DFT results

1. ordered HfSiSe0.5S0.5 (space group #99): PET-OMAD-S (machine-learned potential) VRH shear modulus G 79.66 GPa, E_VRH 197.8 GPa, C11 232.5 GPa, C12 94.27 GPa, C13 83.45 GPa, C33 175.3 GPa